DFT results

The reaction [CHO2]* + Ru(tmm)(CO)3 → [CHO2]Ru(tmm)(CO)2* + CO (Ru(tmm)(CO)3 = tricarbonyl(trimethylenemethane)ruthenium) at a full inhibitor layer of HCOOH (bound by HCOOH + NH2* → CHO2* + NH3; 4.3 per nm²), less one molecule per cell, on amorphous Si3N4, surface groups: 4.3 NH2/nm² + 4.3 NH/nm² (1.16 nm² slab cell, gas phase at 10 Pa) was studied in transition-state theory on r2SCAN+rVV10 (remark: not checked against measurements; its edge-sharing tetrahedra may be unusually reactive; one patch of a glass that a learned potential made; the slab has a lower form; with estimated vibrations), where its decadic logarithm of the rate constant for release of the gaseous product from the surface in s⁻¹ at 250 °C equals 12.9 and its log10 of the reactive sticking coefficient at 250 °C equals -14.6.
Within transition-state theory on r2SCAN+rVV10, the reaction O-H* + Ru(acac)2(CO)2 → O-Ru(acac)(CO)2* + Hacac (Ru(acac)2(CO)2 = bis(acetylacetonato)dicarbonylruthenium) at a full inhibitor layer of acetic acid (bound by AcOH + OH* → C2H3O2* + H2O; 3.4 per nm²), less one molecule per cell, on amorphous SiO2 surface with an OH density of 4.1 nm⁻² (1.45 nm² slab cell, gas phase at 10 Pa) (remark: not checked against measurements; one patch of a glass that a learned potential made; the slab has a lower form; with estimated vibrations) is found to have a decadic logarithm of the rate constant for release of the gaseous product from the surface in s⁻¹ at 250 °C of 8.8 and a log10 of the reactive sticking coefficient at 250 °C of -11.8.
The reaction 2 CH3S* → (CH3S)2 at a full inhibitor layer of methanethiol (bound by MeSH → CH3S* + ½ H2; 6.1 per nm²) on clean (111) facet of Cu (1.48 nm² surface unit cell) was studied in transition-state theory on r2SCAN+rVV10 (remark: this method missed its lab check on layers' densities and losses; with estimated vibrations), where its decadic logarithm of the rate constant for release of the gaseous product from the surface in s⁻¹ at 250 °C equals 8.5.